Computed values

Task: estimate the harmonic transition-state theory on RPBE//rev-vdW-DF2 result for CH3CH2CH2CH3(ads) → CH3CH2CH2CH2(ads) + H(ads) on the Ru(10-11) surface (remark: the reactant is unbound in this method, so this means little).
Answer: lg(k_fwd/s⁻¹) at 200 °C 5.7, lg(k_fwd/s⁻¹) at 300 °C 6.8 and lg(k_fwd/s⁻¹) at 400 °C 7.6

Task: estimate the harmonic transition-state theory on optB88-vdW//rev-vdW-DF2 result for CH2CH(CH2)O(ads) → CH2CHCH2(ads) + O(ads) on the Mo(111) surface (remark: the same calculation in rev-vdW-DF2 missed its lab check on barriers).
Answer: lg(k_fwd/s⁻¹) at 200 °C 10.3, lg(k_fwd/s⁻¹) at 300 °C 10.9, lg(k_fwd/s⁻¹) at 400 °C 11.3 and log10 of the site-normalized backward rate constant in s⁻¹ at unit coverages, 300 °C -0.7